Calculated properties

At the r2SCAN level, Ge3ZrO8 (P-4m2) shows a mass density of 5.872 g/cm³, a nearest-neighbor distance averaged over all atoms of 1.866 Å, a length of lattice vector a of 3.308 Å, a cell length c of 11.29 Å and a mean Ge-site bond distance (CN = 4) of 1.840 Å.
At the rev-vdW-DF2 level, RuCrCl6 (R3) shows a mass density of 3.529 g/cm³, a nearest-neighbor distance averaged over all atoms of 2.344 Å, a length of lattice vector a of 5.927 Å, a cell length c of 16.97 Å and a mean Ru-site bond distance (CN = 6) of 2.361 Å.
According to LDA, Pd3Cu3Sb2 (Pmm2) has a mass density of 10.61 g/cm³, a nearest-neighbor distance averaged over all atoms of 2.655 Å, a length of lattice vector a of 4.432 Å, a b-axis lattice constant of 5.719 Å, a cell length c of 4.654 Å and an average distance from the Pd site to its first coordination shell of 2.751 Å.
According to PBEsol, AuAg7InGa (Pm) has a mass density of 10.95 g/cm³, a nearest-neighbor distance averaged over all atoms of 2.843 Å, a length of lattice vector a of 5.105 Å, a b-axis lattice constant of 2.895 Å, a cell length c of 11.78 Å and a ∠(a, c) of the conventional cell of 98.02 degrees.
According to r2SCAN, GeBi2S2Te2 (Imm2) has a mass density of 6.288 g/cm³, a nearest-neighbor distance averaged over all atoms of 2.650 Å, a length of lattice vector a of 5.716 Å, a b-axis lattice constant of 6.168 Å, a cell length c of 12.13 Å and a mean Bi-site bond distance (CN = 6) of 3.023 Å.
According to PBEsol, ZrNbPb2O6 (P4/mmm) has a mass density of 8.417 g/cm³, a nearest-neighbor distance averaged over all atoms of 2.198 Å, a length of lattice vector a of 4.091 Å, a cell length c of 8.188 Å and a mean Nb-site bond distance (CN = 6) of 2.028 Å.
At the PBEsol level, HgBaTe2 (R-3m) shows a mass density of 7.154 g/cm³, a nearest-neighbor distance averaged over all atoms of 3.182 Å, a length of lattice vector a of 4.665 Å, a cell length c of 21.91 Å and a mean Ba-site bond distance (CN = 6) of 3.423 Å.
At the LDA level, InAlTe3 (P63/mmc) shows a mass density of 5.745 g/cm³, a nearest-neighbor distance averaged over all atoms of 2.759 Å, a length of lattice vector a of 4.499 Å, a cell length c of 17.30 Å and an average distance from the Te site to its first coordination shell of 2.861 Å.
According to PBEsol, Cr4C3N (Pm-3m) (remark: not the ground state) has a mass density of 6.456 g/cm³, a nearest-neighbor distance averaged over all atoms of 2.024 Å, a length of lattice vector a of 4.049 Å and a mean Cr-site bond distance (CN = 6) of 2.024 Å.
At the rev-vdW-DF2 level, SnHg2Se2Te (P3m1) shows a mass density of 8.501 g/cm³, a nearest-neighbor distance averaged over all atoms of 2.936 Å, a length of lattice vector a of 4.214 Å, a cell length c of 10.23 Å and a mean Hg-site bond distance (CN = 6) of 2.958 Å.
According to PBEsol, AlTa8HfC6 (P-6m2) has a mass density of 13.79 g/cm³, a nearest-neighbor distance averaged over all atoms of 2.283 Å, a length of lattice vector a of 3.112 Å, a cell length c of 24.77 Å and a mean Hf-site bond distance (CN = 12) of 3.116 Å.
As measured, unstrained CsO4Cl (Pnma) has a density of 3.33 g/cm³ (277 K). At the PBE level, cubic CsO4Cl (+0.8% biaxial strain in the (001) plane) shows a mass density of 2.888 g/cm³, a nearest-neighbor distance averaged over all atoms of 1.788 Å, a minimum first-shell distance around Cs of 3.397 Å, a first-shell Cs bond distance (max.) of 3.442 Å and a strain perpendicular to the (001) plane of -0.409 %.
According to PBE, In8N5P3 (P3m1) has a mass density of 5.744 g/cm³, a nearest-neighbor distance averaged over all atoms of 2.287 Å, a length of lattice vector a of 3.803 Å, a cell length c of 24.97 Å and an average distance from the In site to its first coordination shell of 2.319 Å.
In experiments on MnSb (hexagonal, P63/mmc), the density is 6.71 g/cm³. At the PBEsol level, manganese antimonide (Cmcm) shows a mass density of 8.000 g/cm³, a nearest-neighbor distance averaged over all atoms of 2.653 Å, a length of lattice vector a of 3.917 Å, a b-axis lattice constant of 6.984 Å, a cell length c of 5.363 Å and a mean Mn-site bond distance (CN = 8) of 2.664 Å.
At the PBE+D3(BJ) level, Sb2Sr2ZnFe2O8 (I4/mmm) shows a mass density of 5.951 g/cm³, a nearest-neighbor distance averaged over all atoms of 2.099 Å, a length of lattice vector a of 3.661 Å, a cell length c of 30.13 Å and a mean Zn-site bond distance (CN = 8) of 2.322 Å.
According to rev-vdW-DF2, ordered In0.125Ga0.875N (Cmm2) has a mass density of 6.231 g/cm³, a nearest-neighbor distance averaged over all atoms of 1.926 Å, a length of lattice vector a of 6.745 Å, a b-axis lattice constant of 9.688 Å, a cell length c of 5.831 Å and a mean Ga-site bond distance (CN = 3) of 1.926 Å.